First-principles data

Formula & Space group & System & Theory & Remark & Result \\
\hline
Sn2CaTe3 & P-3m1 & +1% biaxial strain in the (0001) plane & GGA-PBEsol & - & conduction-band effective mass 0.16 m_0 \\
fcc Ar & Fm-3m & at 1.5 GPa & HSE06+D3 & doubtful & hole conductivity effective mass (directional harmonic mean) 2.114 m_0 \\
ordered Ga0.5Al0.5P & P3m1 & -2% biaxial strain in the (0001) plane & GLLB-SC & - & hole conductivity effective mass (directional harmonic mean) 0.367 m_0 \\
Sn4CuAu4 & I-42m & - & MACE-MPA-0 (machine-learned potential) & - & bulk modulus K 64 GPa \\
InS & Pnnm & +3% shear strain between [010] and [001] & mBEEF & - & hole conductivity effective mass (directional harmonic mean) 0.596 m_0 \\
C2H9N4O4Bi & Cc & - & optB88-vdW & - & conduction-band effective mass 2.26 m_0 \\
Sc2TaCo & Imm2 & +2% biaxial strain in the (010) plane, other dimensions held & HSE & - & theoretical band gap E_g 0.00 eV \\
La3LuCo4Sn2 & Amm2 & at 4.5 GPa & BEEF-vdW & - & magnetic moment 0.16 μ_B/atom \\
In4Al2N5As & P3m1 & - & rev-vdW-DF2 & - & cell volume per atom 15.8 Å3/atom \\
Hg2CdZn3S6 & P1 & - & HSE & - & elastic Debye temperature θ_D 251.2 K \\
NbZnLaBaO6 & P1 & -3% uniaxial strain along [001] & BEEF-vdW & - & theoretical minimum direct band gap 3.256 eV \\
wolframite-type gallium tantalate & - & +3% biaxial strain in the (001) plane, other dimensions held & HSE & doubtful: two programs disagree under PBEsol & strain energy per atom 28.12 meV atom⁻¹ \\